{"formula": "tetragonal zinc tin diarsenide", "sg": "#115", "xc": "r2SCAN+rVV10", "share of the equilibrium shape on {001} [%]": 16.7}
{"formula": "Sr2CuInO3S", "sg": "P4/nmm", "xc": "DFT-r2SCAN", "share of the equilibrium shape on {001} [%]": 10.2}